First-principles data

the reaction HCOOH* → CHOH* + O* on Mo(321) precovered with 1.2 PhEt per nm², 1.67 nm² cell, PhEt: ethylbenzene by RPBE//rev-vdW-DF2 => activation energy (Ea) relative to the adsorbed reactant state 0.41 eV, activation energy of the reverse reaction from the separately adsorbed products 1.67 eV
reaction Mo(cyclo[CCHCHCHCH])(Cp)* → Mo(Cp)* + cyclo[CCHCHCHCH]* on Mo/N-terminated β-Mo2N(001) by rev-vdW-DF2 (remark: this method missed its lab check; an adsorbate's ring lies on the surface, and has nearly left its metal; the saddle has no imaginary mode on a rigid slab; the barrier may be too low, as DFT didn't follow the whole path; the barrier may be far too high, as the path may not begin at the reactant's lowest pose) => activation energy (Ea) relative to the adsorbed reactant state 1.31 eV
reaction Ni(dmap)2* → Ni(CH3N(CH3)CH2C(CH3)O)(dmap)* + H* on Al-terminated Ni2Al3(10-11), dmap: 1-dimethylamino-2-propoxide by rev-vdW-DF2 (remark: this method missed its lab check) => activation energy (Ea) relative to the adsorbed reactant state 1.42 eV, apparent activation energy relative to the gas-phase reactant -3.97 eV
reaction Ni(CH2CHCH2)(Cp)* → Ni(CH2CCH2)(Cp)* + H* on Si-terminated NiSi2(111) precovered with 2.6 N(CH3)2 per nm², 1.15 nm² cell by optB88-vdW//rev-vdW-DF2 (remark: the same calculation in rev-vdW-DF2 missed its lab check on clean surfaces' barriers) => activation energy (Ea) relative to the adsorbed reactant state 1.73 eV, apparent activation energy relative to the gas-phase reactant 0.24 eV